DFT results

* MnCoF₆ (space group P2/c): r²SCAN+U magnetic moment per atom 0.00 μB/atom
* RbFe2OF5 (space group I41md): r²SCAN+U magnetic moment per atom 0.00 μB/atom